Calculated properties

crystal; system; theory; remark; result
a shorted capacitor of polar (Pca21) Hf0.5Zr0.5O2 (111) between Ru(0001) electrodes; 6 cation planes thick, ordered alloy, hcp Ru strained to fit the film, abrupt single-domain model, polarization counted from cubic fluorite, polarized from bottom to top, with one added O atom in the bottom electrode, one per 45 Å², neutral cell; PBEsol with a finer k-mesh on r2SCAN+rVV10 geometries; not checked against measurements; formation energy of the added O (relative to O2 at 0 K, uncorrected) 0.44 eV
an isolated pair of neutral Li and Ne atoms; lowest electronic state found, the interaction energy over the bare nuclei's repulsion; scalar-relativistic r2SCAN; not checked against measurements; "ratio of the interatomic potential to the unscreened nuclear Coulomb repulsion at 1.2 Å 0.00958; ratio of the interatomic potential to the unscreened nuclear Coulomb repulsion at 1.3 Å 0.00632; ratio of the interatomic potential to the unscreened nuclear Coulomb repulsion at 1.4 Å 0.00421; ratio of the interatomic potential to the unscreened nuclear Coulomb repulsion at 1.5 Å 0.00287; ratio of the interatomic potential to the unscreened nuclear Coulomb repulsion at 1.6 Å 0.00202; ratio of the interatomic potential to the unscreened nuclear Coulomb repulsion at 1.8 Å 0.00116"